| Formula | Symmetry | System | Theory | Surface energy per unit area [J m-2] |
|---|---|---|---|---|
| rock salt MgSe (001) surface | Fm-3m, No. 225 | d_slab = 10.9 Å | revPBE | 0.23 |